Simulation summary

* bare Cu(111), surface Cu atom (bonded to 9 Cu, and to Al and Cl of the adsorbate; 0.1 Å above the adsorbate-free surface's top heavy atom) beside reacted Al2Cl6 (split into Al2Cl5 (on Cu) and Cl (on Cu)), coverage 1.14 per nm²: r2SCAN on r2SCAN+rVV10 geometries (remark: other products may be lower) Bader charge of Cu (ground state) 0.01 e, Bader charge of Cu (with the core hole, counting its charge) 0.53 e